## Mg3CdZn2Se6 (P3m1)
WC results
computed bandgap energy: 1.27 eV